1. pristine Rh(111), surface Rh atom (bonded to 9 Rh, and to C and Ni of the adsorbate; 0.2 Å above the adsorbate-free surface's top heavy atom; one of 2 alike) beside the adsorbed product of the step Ni(CO)4 → Ni(CO)3* + CO*, areal coverage of 1.01 per square nanometer: RPBE ΔSCF on r2SCAN+rVV10 geometries (remark: its lab check passed, but had no case like this; the product may have lower forms) EB(Rh 3d5/2) (EF = 0, calibrated to one experimental line) 307.43 eV, XPS chemical shift of Rh 3d5/2 from the substrate component 0.21 eV